Calculations on Ru2Sb2Sr (space group I4/mmm, No. 139) with PBEsol yield a net spin moment of 0.00 Bohr magnetons per atom.